DFT (r2SCAN) gives Al1 Cu2 Hf2 (P4/mbm, No. 127) a volume of 16.6 Å³ per atom.
DFT (r2SCAN) predicts that Ag1 O6 W1 Zn2 (C2/m, No. 12) has a volume of 12.1 Å³ per atom.
r²SCAN+rVV10 predicts that Sm3Au3Sb4 (I-43d) has a volume of 24.6 Å³ per atom.
r²SCAN+rVV10 predicts that NaTlTcCl6 (P-31c) has a volume of 28.3 Å³ per atom.
r²SCAN+U+rVV10 gives Ag1 Cl6 Cs2 Ni1 (I4/mmm, No. 139) a volume of 25.6 Å³ per atom.
DFT (r2SCAN) predicts that Au1 In2 Mg6 (P-62m, No. 189) has a volume of 21.5 Å³ per atom.
r²SCAN+rVV10 predicts that C22H18CuN10O14S4 (P-1, No. 2) has a volume of 10.7 Å³ per atom.
DFT (r2SCAN) predicts that B3 Ca8 N8 (C2/m, No. 12) has a volume of 14.4 Å³ per atom.
r²SCAN+rVV10 gives Ag3TeS4 (Pmn21) a volume of 23.4 Å³ per atom.
DFT (r2SCAN) predicts that Rh2FeIn (Fm-3m) has a volume of 14.9 Å³ per atom.
DFT (r2SCAN) predicts that As4 Au1 (P2_1/c, No. 14) has a volume of 22.6 Å³ per atom.
r²SCAN+rVV10 predicts that Br8 Np1 Pb2 Tl1 (P2/m, No. 10) has a volume of 36.9 Å³ per atom.
DFT (r2SCAN) predicts that La6 N5 S1 (C2/m, No. 12) has a volume of 19.8 Å³ per atom.
r²SCAN+rVV10 predicts that Eu1 I6 Pb2 (R-3m, No. 166) has a volume of 42.8 Å³ per atom.
r²SCAN+rVV10 predicts that Rb2 S1 Te2 Tl2 (C2/m, No. 12) has a volume of 38.2 Å³ per atom.
DFT (r2SCAN) gives Al7 Zn1 (Fm-3m, No. 225) a volume of 15.8 Å³ per atom.
DFT (r2SCAN) gives Cu2 Ga2 Y1 Zr1 (P-6m2, No. 187) a volume of 17.9 Å³ per atom.
r²SCAN+rVV10 predicts that C13H10N2O8 (P-1, No. 2) has a volume of 9.2 Å³ per atom.
r²SCAN+U gives RbKCoO3 (P21/m) a volume of 15.8 Å³ per atom.
DFT (r2SCAN) gives Fe1 Pd3 (R-3m, No. 166) a volume of 14.4 Å³ per atom.
DFT (r2SCAN) predicts that Cl4 H2 K1 Tl1 (I422, No. 97) has a volume of 24.1 Å³ per atom.
r²SCAN+rVV10 predicts that Cl6 Pb1 Tc1 (C2/m, No. 12) has a volume of 28.2 Å³ per atom.
DFT (r2SCAN) gives Ga1 La10 Si5 (C2, No. 5) a volume of 28.7 Å³ per atom.
DFT (r2SCAN) predicts that Au1 Ca2 Ge4 Zn3 (P-4m2, No. 115) has a volume of 19.4 Å³ per atom.
DFT (r2SCAN) gives Ca3Ni2Si2 (Pbcm) a volume of 19.8 Å³ per atom.
DFT (r2SCAN) gives BaSrPd10 (Pmmm) a volume of 18.9 Å³ per atom.
DFT (r2SCAN) gives Cu4 In1 Zr1 (F-43m, No. 216) a volume of 14.6 Å³ per atom.
r²SCAN+rVV10 predicts that ordered Ba1.5Ca0.5PBr (Cm, No. 8) has a volume of 34.3 Å³ per atom.
DFT (r2SCAN) predicts that Fe11 La1 Mo1 (Imm2, No. 44) has a volume of 13.9 Å³ per atom.
r²SCAN+U+rVV10 gives Mn3 O7 Zn1 (R-3, No. 148) a volume of 10.5 Å³ per atom.
DFT (r2SCAN) gives Cu6 Ga5 Zr3 (Immm, No. 71) a volume of 15.0 Å³ per atom.
DFT (r2SCAN) gives Sc4CoNi2Pd (R-3m) a volume of 16.2 Å³ per atom.